Computed values

Calculations on V₆PtGe (Pm3̄, No. 200) with DFT-r2SCAN yield an imaginary part of the dielectric constant due to interband transitions at 3 eV of 19 and an imaginary part of the dielectric constant due to interband transitions at 5 eV of 9.3.
Calculations on LiBr·H₂O (Cmcm, No. 63) with GW (G0W0 from r2SCAN) yield a theoretical minimum direct band gap of 7.50 eV, a quasiparticle weight at the valence band maximum of 0.82, a Z_CBM of 0.86, a theoretical E_g (with SOC) of 7.46 eV and a theoretical smallest direct gap including spin–orbit coupling (SOC) of 7.46 eV.
With r2SCAN+rVV10, we obtain for RbCdPuTe3 (Cmcm) a theoretical bandgap energy of 0.44 eV.
Calculations on Fr₃CoO₃ (P2₁/m, No. 11) with DFT-HSE06 yield a theoretical bandgap energy of 3.17 eV.
With DFT-r2SCAN, we obtain for Zr₄AlPN₂ (P6̄m2, No. 187) a volume of 15.8 Å³ per atom.
Calculations on CoAuSn4 (P4/mmm) with DFT-r2SCAN yield a mean Bader basin volume V_Bader of Co of 15.4 Å³, a mean Bader basin volume V_Bader of Au of 25.0 Å³ and a mean Bader basin volume V_Bader of Sn of 23.3 Å³.
With r2SCAN shifted to the HSE06 gap, we obtain for ordered CuI₀.₅Cl₀.₅ (I4̄2d, No. 122) a theoretical absorption onset relative to the band gap of 0.02 eV, an E_onset (direct absorption, α = 10/μm) of 4.23 eV, a direct absorption coefficient at 589 nm of 0.00 per μm and an ideal solar cell efficiency η (thickness L = 0.5 μm, direct absorption) of 11.0 %.
Calculations on YMg₂Ge (P4/mmm, No. 123) with DFT-r2SCAN yield a 4d orbital population per Y atom (occupied states) of 2.7, a centre of gravity of the occupied Y 4d states with respect to the Fermi energy of -2.08 eV, a 4s orbital population per Ge atom (occupied states) of 1.5, a centre of gravity of the occupied Ge 4s states with respect to the Fermi energy of -8.67 eV, a 4p orbital population per Ge atom (occupied states) of 3.6 and a centre of gravity of the occupied Ge 4p states with respect to the Fermi energy of -2.62 eV.
With DFT-r2SCAN, we obtain for ordered Ba₀.₅Sr₀.₅GaAl (P4mm, No. 99) a resistivity–mean free path product along the worst axis of 250 ×10⁻¹⁶ Ω m².
Calculations on Tl2TcCl4F2 (C2/m) with r2SCAN+rVV10 yield a spacing between the uppermost valence band and the next one of like spin of 0.03 eV.
With r2SCAN+rVV10, we obtain for C₇H₃OClF₂ (P1̄, No. 2) an average electron effective mass of 6.90 m_0.
Calculations on Mo₂Al (P3̄m1, No. 164) with DFT-r2SCAN yield a mean Bader basin volume V_Bader of Mo of 17.9 Å³ and a mean Bader basin volume V_Bader of Al of 10.2 Å³.
With r2SCAN+rVV10, we obtain for C₁₂H₆N₁₈ORb₂ (C2/c, No. 15) a 4p orbital population per Rb atom (occupied states) of 6.0, a rubidium 4p band centre (filled states only, valence band top at zero) of -8.30 eV, a 2p orbital population per C atom (occupied states) of 1.9, a carbon 2p band centre (filled states only, valence band top at zero) of -5.26 eV, a 2p orbital population per O atom (occupied states) of 5.1 and an oxygen 2p band centre (filled states only, valence band top at zero) of -3.13 eV.
Calculations on Ba₅Si₄ (C2/m, No. 12) with DFT-r2SCAN yield an imaginary part of the dielectric constant due to interband transitions at 0.5 eV of 19, an imaginary part of the dielectric constant due to interband transitions at 0.75 eV of 16, an imaginary part of the dielectric constant due to interband transitions at 1 eV of 12, an imaginary part of the dielectric constant due to interband transitions at 1.25 eV of 15, an imaginary part of the dielectric constant due to interband transitions at 1.5 eV of 14 and an imaginary part of the dielectric constant due to interband transitions at 2 eV of 13.
With DFT-r2SCAN, we obtain for KFe₂Se₃ (Cmcm, No. 63) a bulk elastic modulus of 19 GPa.
With r2SCAN+rVV10, we obtain for Y6NiTe5 (C2/m) a 11 component of the elastic stiffness tensor in Voigt notation of 98.3 GPa, a 12 component of the elastic stiffness tensor in Voigt notation of 27.9 GPa, a 13 component of the elastic stiffness tensor in Voigt notation of 34.5 GPa, a 22 component of the elastic stiffness tensor in Voigt notation of 99.8 GPa, a 23 component of the elastic stiffness tensor in Voigt notation of 34.8 GPa and a 33 component of the elastic stiffness tensor in Voigt notation of 89.6 GPa.